DFT results

PBEsol run on Ca5MgTe5S (Cm, #8) finished: volume = 29 Å^3/atom
PBEsol run on ZrNiCuSi2 (I-4m2) finished: volume = 14 Å^3/atom
PBEsol run on Hg3SSe2 (Cmc2_1, #36) finished: volume = 28 Å^3/atom
r²SCAN+SOC run on Y3AuAl3Si2 (yttrium gold aluminum silicide) (P-62m, #189) finished: volume = 20 Å^3/atom
MACE-MPA-0 (machine-learned potential) run on intermetallic FeCo2Pd2 (Cm, #8) (remark: doubtful) finished: volume = 13 Å^3/atom
PBEsol run on CaPuO4 (calcium plutonium oxide) (R-3m, #166) finished: volume = 12 Å^3/atom
r2SCAN run on BaPbAl4O8 (barium lead aluminum oxide) (Pm, #6) finished: volume = 15 Å^3/atom
r²SCAN+SOC run on intermetallic BaLa2Pt (R-3m, #166) finished: volume = 42 Å^3/atom
PET-OMat-S+D3(BJ) (machine-learned potential) run on CaThBr6 (calcium thorium bromide) (Pmma, #51) finished: volume = 29 Å^3/atom
r²SCAN+D3(BJ) run on HfSn4SSe9 (Cm, #8) finished: volume = 26 Å^3/atom
SevenNet-0 (machine-learned potential) run on intermetallic Mn2Co8Al5In (P2/m, #10) finished: volume = 12 Å^3/atom
PBEsol run on HfNb2Pd15Si3 (hafnium niobium palladium silicide) (Cmmm, #65) finished: volume = 15 Å^3/atom
Stillinger-Weber (force field) run on CdZn2STe2 (I-4m2, #119) finished: volume = 27 Å^3/atom
PBEsol run on intermetallic Nb2V3Al (P6_3/mmc, #194) finished: volume = 15 Å^3/atom
r2SCAN run on YScAl2O6 (yttrium scandium aluminum oxide) (Pmn2_1, #31) finished: volume = 10 Å^3/atom
PBEsol run on intermetallic V4WIr5 (P4/mmm, #123) finished: volume = 14 Å^3/atom